Calculated properties

tetragonal RbBF4 (I41/amd), gap: HSE06, wavelength: 280, thickness: 500 / r2SCAN with independent particles and HSE06's gap, at long wavelengths / n(0) (IPA): 1.37 / long-wavelength birefringence in the independent-particle approximation: 0.000 [experiment: RbBF4 (Pnma): refractive index = 1.333 (at 589 nm)]
KAlTiO4 (P-3), gap: HSE06, wavelength: 589, thickness: 500 / r2SCAN with independent particles and HSE06's gap, at long wavelengths / n(0) (IPA): 1.69 / long-wavelength birefringence in the independent-particle approximation: 0.012
rhombohedral sodium lutetium sulfide (NaLuS2) (R-3m), gap: HSE06, wavelength: 589, thickness: 500 / r2SCAN with independent particles and HSE06's gap, at long wavelengths / n(0) (IPA): 2.22 / long-wavelength birefringence in the independent-particle approximation: 0.111
RbLaO2 (R-3m), gap: HSE06, wavelength: 589, thickness: 500 / r2SCAN with independent particles and HSE06's gap, at long wavelengths / n(0) (IPA): 1.85 / long-wavelength birefringence in the independent-particle approximation: 0.081
monoclinic RbNiSe2H (P21/m), gap: HSE06, wavelength: 510, thickness: 500 / r2SCAN+rVV10 with independent particles and HSE06's gap, at long wavelengths / n(0) (IPA): 2.25 / long-wavelength birefringence in the independent-particle approximation: 0.429
brannerite-type V2MnO6, gap: HSE06, wavelength: 589, thickness: 500 / r2SCAN+U with independent particles and HSE06's gap, at long wavelengths / n(0) (IPA): 2.46 / long-wavelength birefringence in the independent-particle approximation: 0.288
Cs2InAlH6 (C2/m), gap: HSE06, wavelength: 589, thickness: 500 / r2SCAN with independent particles and HSE06's gap, at long wavelengths / n(0) (IPA): 1.99 / long-wavelength birefringence in the independent-particle approximation: 0.544
monoclinic SrBaP2Se6 (P21), gap: HSE06, wavelength: 589, thickness: 500 / r2SCAN+rVV10 with independent particles and HSE06's gap, at long wavelengths / n(0) (IPA): 2.44 / long-wavelength birefringence in the independent-particle approximation: 0.107
rhombohedral cesium sodium indium hydride (Cs2NaInH6) (R-3m), gap: G0W0, wavelength: 589, thickness: 500 / r2SCAN with independent particles and G0W0's gap, at long wavelengths / n(0) (IPA): 1.78 / long-wavelength birefringence in the independent-particle approximation: 0.003
hexagonal KAs4O6N3 (P6/mmm), gap: HSE06, wavelength: 589, thickness: 500 / r2SCAN+rVV10 with independent particles and HSE06's gap, at long wavelengths / n(0) (IPA): 1.90 / long-wavelength birefringence in the independent-particle approximation: 0.126
Ca2GeSiN4 (I-4), gap: G0W0, wavelength: 589, thickness: 500 / r2SCAN with independent particles and G0W0's gap, at long wavelengths / n(0) (IPA): 2.12 / long-wavelength birefringence in the independent-particle approximation: 0.053
tetragonal potassium magnesium bismuth antimonide (K2Mg2BiSb) (P4/nmm), gap: HSE06, wavelength: 589, thickness: 500 / r2SCAN with independent particles and HSE06's gap, at long wavelengths / n(0) (IPA): 2.84 / long-wavelength birefringence in the independent-particle approximation: 0.099
triclinic AlBi2Te2Br5 (P-1), gap: HSE06, wavelength: 589, thickness: 500 / r2SCAN+D4 with independent particles and HSE06's gap, at long wavelengths / n(0) (IPA): 2.64 / long-wavelength birefringence in the independent-particle approximation: 0.234
rhombohedral Cd2Sr2P2Te (R-3m), gap: HSE06, wavelength: 589, thickness: 500 / r2SCAN+rVV10 with independent particles and HSE06's gap, at long wavelengths / n(0) (IPA): 2.82 / long-wavelength birefringence in the independent-particle approximation: 0.090
CuFeCl4 (C2/c), gap: HSE06, wavelength: 589, thickness: 500 / r2SCAN+U with independent particles and HSE06's gap, at long wavelengths / n(0) (IPA): 2.18 / long-wavelength birefringence in the independent-particle approximation: 0.200
Tl2Cu2SnS4 (Ibam), gap: HSE06, wavelength: 589, thickness: 500 / r2SCAN with independent particles and HSE06's gap, at long wavelengths / n(0) (IPA): 2.86 / long-wavelength birefringence in the independent-particle approximation: 0.074